crystal & symmetry & theory & remark & calculated onset above band gap [eV] & onset of direct absorption at 10 per μm [eV] & direct absorption at 589 nm [per μm] & efficiency of an ideal solar cell 0.5 μm thick by direct absorption [%] \\
\hline
monoclinic Tm11Cs3Te18 & C2/m & r2SCAN+rVV10 shifted to the HSE06 gap & 4f levels left out & 0.57 & 2.61 & 1.1 & 17.5 \\